Compound; System; Theory; Remark; Result
vacuum-separated ZrO2 (111) slab containing 5 cation planes and constructed from the non-centrosymmetric orthorhombic structure (space group Pca2_1); 1 by 2 cell, polar axis c, positive face gains 1 F⁻ and negative face has as many O swapped out for F per 92 Å² cell; one-shot HSE06 on r2SCAN+rVV10 orbitals and geometries; "this method missed its lab check; the k-mesh can miss a band edge"; "ionisation energy (from the bulk band edge, polarization's positive face) 7.90 eV; ionisation energy (from the bulk band edge, polarization's negative face) 8.43 eV"
M-phase (P21/c) HfO2 (100) film with 12 layers of metal ions and vacuum on both sides; no adsorbates; one-shot HSE06 on r2SCAN+rVV10 orbitals and geometries; "not checked against measurements; the k-mesh can miss a band edge"; "ionisation energy (mean of both faces) 8.29 eV; electron affinity (mean of both faces) 2.90 eV; calculated band gap (counting any surface states) 5.39 eV"
vacuum-separated ZrO2 (001) slab containing 6 cation planes and constructed from the non-centrosymmetric orthorhombic structure (space group Pca2_1); polar axis c, 1×2 cell, with 2 × (OH⁻ added on the positive face and H⁺ added on the negative face), doped with 1 Si for Zr per 53 Å² cell, dopants in the middle layers; one-shot HSE06 on r2SCAN+rVV10 orbitals and geometries; "not checked against measurements; sensitive to the arrangement of H; the k-mesh can miss a band edge"; "ionisation energy (polarization's positive face) 7.71 eV; ionisation energy (polarization's negative face) 5.84 eV; electron affinity (polarization's positive face) 3.27 eV; electron affinity (polarization's negative face) 1.40 eV; calculated band gap (counting any surface states) 4.44 eV"
a free-standing (101) film of 5 cation layers cut from tetragonal (P42/nmc) Hf0.5Zr0.5O2; indexed on a 3.6 × 3.6 × 5.2 Å cell, Hf and Zr in alternate planes, with 4 × (O added as a peroxide) on each face per 45 Å² cell; r2SCAN+rVV10; "the same calculation in HSE06 missed its lab check; it may have no barrier to the lower form; only metastable; the k-mesh can miss a band edge"; "ionisation energy (from the bulk band edge, face with the higher vacuum level) 8.28 eV; ionisation energy (from the bulk band edge, face with the lower vacuum level) 7.82 eV"
unsupported (100) slab of rutile SnO2 (space group P42/mnm) containing 6 cation layers; 2×1 slab, coverage of 2 NH3 per 30 Å² on each face; r2SCAN+rVV10; "not checked against measurements; sensitive to the arrangement of H; the k-mesh can miss a band edge"; "ionisation energy (mean of both faces) 4.92 eV; electron affinity (mean of both faces) 2.69 eV; calculated band gap (counting any surface states) 2.23 eV"
a free-standing (100) film of 6 cation layers cut from brookite (Pbca) TiO2; indexed on a 9.2 × 5.4 × 5.1 Å cell, with 1 × (O replaced by 2 F) on each face per 28 Å² cell; r2SCAN+rVV10; "not checked against measurements; the k-mesh can miss a band edge"; "ionisation energy (mean of both faces) 8.79 eV; electron affinity (mean of both faces) 6.01 eV; calculated band gap (counting any surface states) 2.78 eV"
substrate-free film of 3 cation layers cut parallel to (110) from crystalline GeO2 of the α-PbO2 structure type (Pbcn); indices defined for lattice constants 4.3, 5.3, 4.8 Å, nothing adsorbed; one-shot HSE06 on r2SCAN+rVV10 orbitals and geometries; "not checked against measurements; the k-mesh can miss a band edge"; "ionisation energy (mean of both faces) 8.91 eV; electron affinity (mean of both faces) 5.26 eV; calculated band gap (counting any surface states) 3.64 eV"